Calculated properties

Formula & Symmetry & System & Functional & Remark & Result \\
\hline
Mo1 N2 Zr1 & R-3m & cell parameters taken from ZrTiN2 & PBEsol & - & DOS within ~0.2 eV of EF 0.496 states/eV per atom; average Fermi velocity 5.324 10⁵ m/s \\
omega-Nb & - & - & PBE & doubtful: the average over energy may be far from the value at the Fermi level itself, and can even change the other way & DOS within ~0.2 eV of EF 0.993 states/eV per atom \\
In2O & Pn-3m & - & WC & - & DOS within ~0.2 eV of EF 0.525 states/eV per atom \\
Co2 Fe1 Pt1 & C2/m & - & PBEsol & - & DOS within ~0.2 eV of EF 1.235 states/eV per atom; average Fermi velocity 2.561 10⁵ m/s; electron spin polarization in an energy window around EF -73.86 %; highest spin magnetic moment among all atomic sites 2.702 Bohr magnetons \\
Cd3SSe2 & P-3m1 & - & PBEsol & doubtful & DOS within ~0.2 eV of EF 0.256 states/eV per atom \\
Heusler LiAg2Sn & Fm-3m & - & PBE & - & DOS within ~0.2 eV of EF 0.240 states/eV per atom; average Fermi velocity 11.60 10⁵ m/s; G_VRH 16.64 GPa; VRH-averaged elastic modulus E 45.66 GPa; c11 65.15 GPa; c12 56.52 GPa \\
C1 Ge1 Si1 Sn1 & Pmm2 & - & PBEsol & - & DOS within ~0.2 eV of EF 0.284 states/eV per atom; average Fermi velocity 8.246 10⁵ m/s \\
Ba1 Bi1 Fe1 O6 Pb1 & F-43m & - & rVV10+U & doubtful & DOS within ~0.2 eV of EF 0.199 states/eV per atom; electron spin polarization in an energy window around EF 29.27 % \\
ordered Sn0.4Ge0.3Si0.3 & Imm2 & under uniaxial strain of +0.75% in the [001] direction & PBEsol & doubtful & DOS within ~0.2 eV of EF 0.085 states/eV per atom \\
F1 H2 In1 & P4/mmm & under uniaxial strain of +1.5% in the [001] direction & optB86b-vdW & - & DOS within ~0.2 eV of EF 0.068 states/eV per atom \\
RbGaCuP2 & P-4m2 & - & PBEsol & doubtful & DOS within ~0.2 eV of EF 0.212 states/eV per atom \\
Mg2 Pd1 Pt1 & Fm-3m & under uniaxial strain of +1% in the [111] direction & PBEsol & - & DOS within ~0.2 eV of EF 0.367 states/eV per atom; average Fermi velocity 7.667 10⁵ m/s \\